Simulation summary

Crystal	Symmetry	Functional	Result
orthorhombic Ba₂GeTe₅	Pnma	r2SCAN+rVV10	DOS-weighted average of E − EF over occupied Te 5s states -11.49 eV; Te 5p electron count per atom (filled states) 4.6; DOS-weighted average of E − EF over occupied Te 5p states -2.96 eV
triclinic cobalt plutonium iodide (Co₂PuI₈)	P1̄	r2SCAN+U+rVV10	DOS-weighted average of E − EF over occupied I 5p states -1.93 eV